Task: estimate the RPBE//rev-vdW-DF2 result for the reaction SiHCl* → SiCl* + H* on Si-terminated ZrSi2(021) (axes c < a < b) (remark: not checked against measurements).
Answer: reaction energy relative to isolated adsorbed species, without coadsorbate interactions -0.62 eV

Task: estimate the ωB97M-V//ωB97X-D3(BJ) result for the gas-phase dissociation MoO2Cl(NMe2)⁺ → MoOCl(NMe2) + O⁺ (remark: not checked against measurements; a ground state's spin is unsure).
Answer: 0 K dissociation energy 10.99 eV

Q: What does HSE06 + transition-state theory with a kT/h prefactor give for a-SiO2/a-InGaZnO4 interface with a nearby oxygen vacancy (1.2 Å into the amorphous InGaZnO4 from interface 2, total charge +1, reaction: H in the O vacancy → the vacancy + H on a nearby anion) (remark: one path at one site in one model; not checked against measurements)?
A: The log10(kf/s⁻¹) with zero-point energy correction at 125 °C is 1.6 and the log10(kf/s⁻¹) with zero-point energy correction at 400 °C is 6.4.

Q: What does rev-vdW-DF2//r²SCAN+rVV10 give for the reaction O-H* + Ru(tmm)(CO)3 → O-Ru(CO)3(tmm·H)* (Ru(tmm)(CO)3 = tricarbonyl(trimethylenemethane)ruthenium) on amorphous InGaZnO4 with 6.9×10¹⁴ OH/cm² (in-plane cell area 1.16 nm²) (remark: r2SCAN+rVV10 missed its lab check on barriers; a lower path may exist; one patch of a glass that a learned potential made; the saddle may be that of another motion; the slab has a lower form)?
A: The ETS − EIS, with the adsorbed state as initial state (IS) is 1.10 eV and the ETS relative to the separated reactants is 0.39 eV.

Q: What does ωB97M-V//r²SCAN+rVV10 give for the reaction O-AlCl2* + H2O + H2O → O-AlCl(OH)* + HCl + H2O (co-reactant's ligand exchange; following O-H* + AlCl3 → O-AlCl2* + HCl; the grafted Al is bonded to one O and one OH of the surface) on α-cristobalite SiO2(101) with 4.9 single silanols per nm² (1.63 nm² cell) (remark: r2SCAN+rVV10 missed its lab check on barriers; a lower path may exist; the saddle covers only part of the step)?
A: The surface reaction barrier from the adsorbed reactant, E_act is 1.43 eV, the ETS relative to separated reactants is -0.08 eV, the reverse activation energy from the adsorbed products is 0.47 eV and the maximum uphill energy along the full pathway through desorption, from any state to any later one is 1.64 eV.

Q: What does r²SCAN give for niobium-doped R3m InGaZnO4 with a dopant concentration of 1.4×10²¹ cm⁻³ (11.1% of the indium sites) (non-SOC calculation, crystal with distinct Ga and Zn layers, ordered array of charge-neutral dopants, local symmetry Cs, undoped lattice constants from r2SCAN) (remark: not checked against measurements; another form is close in energy, and other methods may prefer it)?
A: The EF − EC is 1.264 eV.

Task: estimate the r²SCAN+rVV10 result for a 4-atom Co cluster on Mo(110) (lowest form found, unreacted with the surface) (remark: this method missed its lab check; the reference is hcp Co, though this method puts fcc lower).
Answer: ΔE per atom relative to bulk metal 0.38 eV

Q: What does PBEsol ΔSCF on r²SCAN+rVV10 geometries give for a C atom (bonded to 3 H and Ga, and to Ti of the surface; one of 2 alike) of intact adsorbed GaMe3 on bare C54-TiSi2(001) (coverage 0.64 per nm²) (remark: not checked against measurements; the thin slab distorts; the surface is metastable, as it has a lower form; at best metastable, as a reacted form is lower)?
A: The C 1s core-electron binding energy shift (ΔCEBE) from C attached to 3 H and one Ga in gaseous Me3Ga, with the substrate's pre-adsorption work function φ added is -1.77 eV.

Task: estimate the HSE06 on r²SCAN geometries result for Ge (Fd-3m) with Sn on 3.12% of the Ge sites (1.4×10²¹ cm⁻³) (periodic array of neutral dopants, at the undoped r2SCAN lattice, no spin-orbit coupling, conduction band edge taken at L) (remark: not checked against measurements).
Answer: CBM-referenced Gamma-valley energy of the dopant-free host -0.047 eV, dopant-induced change in the offset of the zone-center conduction valley from the band edge 0.020 eV, EΔ − E_CBM (undoped, valley at k = 0.81 kX) 0.323 eV and energy shift upon doping of the conduction valley at 0.81 of the Γ–X distance, measured from the band edge -0.038 eV

Task: estimate the HSE result for NiPdSi (space group No. 189) (crystal structure from r2SCAN).
Answer: mean Fermi velocity vF 7.12 ×10⁵ m/s

Q: What does harmonic transition-state theory on r²SCAN+rVV10//rev-vdW-DF2 give for the reaction CF3C(O)O* → CF2C(O)O* + F* on Ru(0001) (remark: the same calculation in rev-vdW-DF2 missed its lab check on barriers)?
A: The 200 °C forward rate constant, log10(k/s⁻¹) is 2.2, the 300 °C forward rate constant, log10(k/s⁻¹) is 4.1, the 400 °C forward rate constant, log10(k/s⁻¹) is 5.4 and the log10 kb (s⁻¹ per site, unit coverages) at 300 °C is -1.2.

Q: What does HSE06-D3(BJ)//r²SCAN+rVV10 give for the etch step (*Si)3SiF + H2O(g) → (*Si)2SiF(OH) + *SiH (H2O breaking the Si-Si back bond) on F/Si(111) at a coverage of one F on every top-layer Si atom (A_cell = 1.15 nm²) (remark: its k-points omit Γ, so the gap may be too wide)?
A: The theoretical band gap of the thin slab before the reaction step, including surface states is 1.74 eV, the vacuum-referenced highest occupied eigenvalue of the slab prior to the step is -7.18 eV, the E_LUMO (slab, before reaction, vs. vacuum) is -5.44 eV, the theoretical HOMO–LUMO gap of the thin slab at the transition state, including surface states is 1.73 eV and the theoretical post-reaction thin-slab bandgap (products adsorbed, surface states included) is 1.73 eV.